Within SG4, AgHfZr (space group P4/nmm) (on the lattice of ZrTaAg) is found to have an electronic DOS in a window of about ±0.2 eV centered on the Fermi energy of 1.203 states/eV per atom. Within PBEsol+SOC, Fe2MnPd3 (space group P4/mmm) (remark: not the ground state) is found to have an electronic DOS in a window of about ±0.2 eV centered on the Fermi energy of 0.680 states/eV per atom, a maximum spin magnetic moment on a single atom of 3.655 μ_B and a maximum absolute m_orb over all atomic sites of 0.068 μ_B. Within r2SCAN+SOC, AgIn2Zn (space group Amm2) is found to have an electronic DOS in a window of about ±0.2 eV centered on the Fermi energy of 0.299 states/eV per atom and an average v_F of 12.22 10⁵ m/s. Within r2SCAN+D3(BJ), Pt2Se6Sn (space group P-3m1) (+0.5% biaxial strain in the (0001) plane) is found to have an electronic DOS in a window of about ±0.2 eV centered on the Fermi energy of 0.093 states/eV per atom, a strain-induced change in total energy of 0.610 meV per atom and a direction-averaged in-plane stress σ_ip (positive for tension) of 0.812 GPa. AsLiRu (space group P-62m) was studied in PBEsol, where its electronic DOS in a window of about ±0.2 eV centered on the Fermi energy equals 0.324 states/eV per atom, its arithmetic mean of the Voigt and Reuss shear moduli equals 52.41 GPa, its Hill-averaged Young's modulus equals 138.1 GPa, its elastic stiffness constant C11 equals 261.6 GPa, its elastic stiffness constant C12 equals 116.1 GPa and its elastic stiffness constant C13 equals 110.7 GPa. Within r2SCAN+SOC, ordered SrZn2Al0.5Ga0.5Ge (space group Amm2) is found to have an electronic DOS in a window of about ±0.2 eV centered on the Fermi energy of 0.224 states/eV per atom. Within optB86b-vdW, AlV3 (space group Pm-3n) (+1.5% uniaxial strain along [110]) is found to have an electronic DOS in a window of about ±0.2 eV centered on the Fermi energy of 1.656 states/eV per atom, a maximum spin magnetic moment on a single atom of 0.000 μ_B, a strain-induced change in total energy of -3.385 meV per atom and a tension-positive uniaxial stress of 0.321 GPa. BaLaNi2P2 (space group P-3m1) (on the lattice of BaLaNi2As2) was studied in TPSS, where its electronic DOS in a window of about ±0.2 eV centered on the Fermi energy equals 0.437 states/eV per atom. BiPSc2 (space group P6_3/mmc) (+0.5% biaxial strain in the (11-20) plane) was studied in r2SCAN, where its electronic DOS in a window of about ±0.2 eV centered on the Fermi energy equals 0.441 states/eV per atom, its strain-induced change in total energy equals 0.514 meV per atom and its direction-averaged in-plane stress σ_ip (positive for tension) equals 0.646 GPa. Within HSE06, CGeZr2 (space group R3m) is found to have an electronic DOS in a window of about ±0.2 eV centered on the Fermi energy of 0.353 states/eV per atom, an average v_F of 6.502 10⁵ m/s, an arithmetic mean of the Voigt and Reuss shear moduli of 97.44 GPa, a Hill-averaged Young's modulus of 240.1 GPa, an elastic stiffness constant C11 of 278.7 GPa and an elastic stiffness constant C12 of 77.45 GPa. Within HSE03, AlH6Mn (space group R-3) (remark: doubtful: it relaxed to a cell whose proportions differ from the given one's by over 8%) is found to have an electronic DOS in a window of about ±0.2 eV centered on the Fermi energy of 0.070 states/eV per atom, a spin polarization around the Fermi energy of 100 % and a maximum spin magnetic moment on a single atom of 3.460 μ_B. Within r2SCAN+rVV10, CuFeNi2 (space group P4/mmm) is found to have an electronic DOS in a window of about ±0.2 eV centered on the Fermi energy of 0.614 states/eV per atom, an average v_F of 4.712 10⁵ m/s, a spin polarization around the Fermi energy of -54.79 % and a maximum spin magnetic moment on a single atom of 2.975 μ_B. RuSi3Sr (space group I4mm) was studied in PBEsol, where its electronic DOS in a window of about ±0.2 eV centered on the Fermi energy equals 0.450 states/eV per atom, its arithmetic mean of the Voigt and Reuss shear moduli equals 40.69 GPa, its Hill-averaged Young's modulus equals 108.4 GPa, its elastic stiffness constant C11 equals 128.3 GPa, its elastic stiffness constant C12 equals 91.63 GPa and its elastic stiffness constant C13 equals 89.35 GPa. FeSi-type AlPt was studied in HSE06, where its electronic DOS in a window of about ±0.2 eV centered on the Fermi energy equals 0.161 states/eV per atom. Al2RhRu3Ti2 (space group I-4m2) was studied in r2SCAN, where its electronic DOS in a window of about ±0.2 eV centered on the Fermi energy equals 0.467 states/eV per atom. Within r2SCAN, Mg2CoPtCu4 (space group I4/mmm) (remark: not the ground state) is found to have an electronic DOS in a window of about ±0.2 eV centered on the Fermi energy of 0.332 states/eV per atom, a spin polarization around the Fermi energy of -16.03 % and a maximum spin magnetic moment on a single atom of 1.795 μ_B. Ca2AuGa3 (space group Cm) was studied in HSE06, where its electronic DOS in a window of about ±0.2 eV centered on the Fermi energy equals 0.328 states/eV per atom, its arithmetic mean of the Voigt and Reuss shear moduli equals 37.03 GPa, its Hill-averaged Young's modulus equals 91.94 GPa, its Hill-averaged Poisson ratio equals 0.241, its longitudinal sound velocity v_l (polycrystalline) equals 4.166 km/s and its polycrystalline transverse sound velocity equals 2.433 km/s. MgNb2Ni3 (space group P4/mmm) (-1.6% biaxial strain in the (001) plane) was studied in MGGAC, where its electronic DOS in a window of about ±0.2 eV centered on the Fermi energy equals 0.626 states/eV per atom. AgPd4Y (space group F-43m) was studied in vdW-DF3-opt1, where its electronic DOS in a window of about ±0.2 eV centered on the Fermi energy equals 0.782 states/eV per atom. Within r2SCAN, NbFePtPd (space group I-4m2) is found to have an electronic DOS in a window of about ±0.2 eV centered on the Fermi energy of 0.751 states/eV per atom, an average v_F of 2.752 10⁵ m/s, a spin polarization around the Fermi energy of -55.67 % and a maximum spin magnetic moment on a single atom of 2.729 μ_B. Within r2SCAN, AlCLa2Sr (space group P4/mmm) is found to have an electronic DOS in a window of about ±0.2 eV centered on the Fermi energy of 1.115 states/eV per atom, a Drude plasma energy ħω_p averaged over directions of 3.126 eV, an in-plane Drude plasma frequency of 3.281 eV, a Drude plasma frequency for light polarized along c of 2.792 eV, a directionally averaged resistivity–mean free path product of 16.77 10⁻¹⁶ Ω m² and a resistivity–mean free path product in the basal plane of 15.92 10⁻¹⁶ Ω m². AlGeLa2 (space group Amm2) was studied in HSE06, where its electronic DOS in a window of about ±0.2 eV centered on the Fermi energy equals 0.740 states/eV per atom and its average v_F equals 3.152 10⁵ m/s. Within BLYP, Mo7Ta (space group P4/mmm) is found to have an electronic DOS in a window of about ±0.2 eV centered on the Fermi energy of 0.579 states/eV per atom. TaV2W3 (space group Amm2) (on the lattice of TaNb2W3) was studied in WC, where its electronic DOS in a window of about ±0.2 eV centered on the Fermi energy equals 0.965 states/eV per atom.